| crystal | symmetry | functional | result |
|---|---|---|---|
| Cd1 Mg2 O3 | P-3m1 | DFT-r2SCAN | volume 10 Å³/atom |
| Ag2 Al1 B1 Se4 | I-4 | DFT-HSE06 | computed band gap 2.4 eV |
| Zr4CN3 | R-3m | r2SCAN+rVV10 | density 7.09 g/cm³; energy above competing phases 14 meV/atom; cohesive energy 7.55 eV/atom; states at Fermi level 0.29 per eV per atom |
| ZrSnTe4 | Cmc21 | DFT-r2SCAN | holes' distance to the next band at their edge 0.48 eV |
| Ba3 O9 Sb2 Sr1 | P-1 | DFT-HSE06 | computed least direct gap 5.24 eV; computed band gap with spin-orbit coupling 5.13 eV |
| Rh3 Sr1 Zr2(001) surface | P4/mmm | DFT-r2SCAN | work function 2.0 eV |
| As3 Ga5 Te3 | Pmm2 | DFT-r2SCAN | formation energy -0.4 eV/atom |
| B2 Ge1 Ni1 O6 | R-3 | r2SCAN+U+rVV10 | volume 9 Å³/atom |